Simulation summary

PaCa2Li3Se6 in C2/m / r²SCAN / calculated direct gap Eg,dir with spin-orbit coupling included: 1.78 eV
GaAg2SbS4 in Pmn21 / r²SCAN shifted to the HSE06 gap / index of refraction for a-polarized light (589 nm): 3.59 / RI at 589 nm (along b): 2.68 / refractive index n in the crystallographic c direction at λ = 589 nm: 2.85
InSb3S6 in P21/m / r²SCAN+rVV10 / dE_g/dP: -2.2 meV/GPa / calculated hydrostatic deformation potential of the gap (dE_g/dlnV): 0.03 eV / calculated direct band gap deformation potential ∂Eg,dir/∂ln V: 1.46 eV / modulus of hydrostatic compression: 13.6 GPa
AlSc4N3 in P63/mmc / r²SCAN (remark: metallic, and in good metals electrons carry most of the heat) / bulk/shear modulus ratio: 1.32 / longitudinal wave speed cL: 8.87 km s⁻¹ / transverse sound velocity: 5.45 km s⁻¹ / average elastic wave velocity vm: 6.01 km s⁻¹ / T_Debye: 747 K / κph,min: 1.9 W/mK
PdNi6Cr2 in C2/m / r²SCAN / resistivity × MFP, worst axis: 16.4 ×10⁻¹⁶ Ω m²
CaAg2Sn in Pmmn / r²SCAN / free-carrier plasma energy without interband screening: 3.11 eV / minimum Drude plasma frequency over polarization directions: 2.76 eV / lowest-energy plasmon: 11.01 eV / negative of the ratio of the real to the imaginary part of the permittivity at 633 nm: 0.36 / percentage of solar radiation absorbed by an opaque slab: 40 % / luminous transmittance T_lum for a 10 nm thin film: 21 %
RhRu4Ti5 in P4/mmm / r²SCAN / volume-normalised absorption cross-section of a small spherical particle in water over 400–700 nm: 7.0 μm²/μm³ / volume-normalised absorption cross-section of a small spherical particle in water over 700–1350 nm: 3.7 μm²/μm³
Ta10Ga6N in P-31m / r²SCAN / ε1 at 633 nm: 9.4 / imaginary part of the dielectric constant at a wavelength of 633 nm: 24